GdAg12Cd12Ga11Te36 in Cm, no. 8; r2SCAN+rVV10; density: 5.91 g/cm^3; ΔE vs. competing phases: 36 meV/atom; cohesive energy E_c: 2.90 eV atom⁻¹
(131)-oriented HfGaGe surface in Cmcm, no. 63; r2SCAN (remark: on (131), next to Ga, Ge and Hf); final-state energy for H2 dissociation onto adjacent sites (r2SCAN): -0.43 eV
Li2HgIn2S5 in Cm, no. 8; r2SCAN; shear modulus G: 17 GPa; Young's modulus: 44 GPa
Lu3BiO6 in Ia-3, no. 206; r2SCAN; cell volume per atom: 14.7 Å³/atom
Ca3HgZn2Al10Te20 in P1, no. 1; r2SCAN; cell volume per atom: 32.1 Å³/atom
Pb2MnO4 in P4_2/mbc, no. 135; r2SCAN; calculated electronic band gap: 0.94 eV
(11-21)-oriented Ba24HgHf5O36 surface in P-3, no. 147; r2SCAN; E_surf: 0.75 J m-2
Ca3Pd4Pb13 in Pmma; r2SCAN; net magnetic moment μ: 0.00 μB per atom
TiNiRh2 in Cmcm, no. 63, neutral Ti-site vacancy, in the titanium-rich limit; r2SCAN; ΔE_f: 4.08 eV
LiCu3Ti2O6 in C2/m, no. 12; HSE06; calculated minimum direct band gap: 2.54 eV
(001)-oriented BaAl2Ge2 surface in Pnma, no. 62; r2SCAN; E_surf: 0.77 J m-2
(11-22)-oriented Na2Se surface in P6_3/mmc, no. 194, against: water; band alignment in DD-RSH-CAM (as a correction to r2SCAN+rVV10); conduction-band margin for HER at pH 7 from DD-RSH-CAM: 2.08 eV; DD-RSH-CAM driving force for water oxidation at pH 7: 0.58 eV; lesser of the H₂ and O₂ evolution margins in neutral water calculated with DD-RSH-CAM: 0.58 eV
Ni3PtN in Pm-3m, (111) surface; r2SCAN; work function: 5.31 eV
MgAl26As26Te in F-43m, no. 216; r2SCANh; cell volume per atom: 23.1 Å³/atom
(101)-oriented Fe7Ni16B6 surface in I4/mmm, no. 139; RPBE; RPBE adsorption energy of H: -0.54 eV; energy of adsorption of OH (GGA-RPBE): -0.30 eV; H adsorption energy minus OH adsorption energy (RPBE): -0.25 eV
Fe5GeSi2 in Cmcm, (111) surface; r2SCAN; E_surf: 1.72 J m-2